crystal, system, method, mean length of its H-Ru bonds to the surface (before the kick) [Å], Bader charge of the kicked H (before the kick) [e], mean Bader charge of the Ru bonded to it (before the kick) [e]
(0001)-oriented ruthenium with 4.0 × 10¹⁴ hydrogen atoms/cm² added to its bare surface, "recoil ejection of H from the surface, outermost H atom with 3 H-Ru bonds to the surface, recoil along the outward surface normal, 0.76 nm² cell, 0 K", r2SCAN meta-GGA, 1.90, -0.26, 0.02